DFT results

| Crystal | System | Functional | Result |
|---|---|---|---|
| gaseous LuS⁻ | singlet, anion of: lutetium monosulfide | ωB97X-D3(BJ) | Lu Hirshfeld charge -0.20 e; S Hirshfeld charge -0.80 e |
| gaseous LuI2 | name: lutetium diiodide | ωB97X-D3(BJ) | Lu Hirshfeld charge 0.49 e; Hirshfeld partial charge on each iodine atom -0.24 e; Lu Hirshfeld spin population 0.91; Hirshfeld spin population on each I atom 0.04 |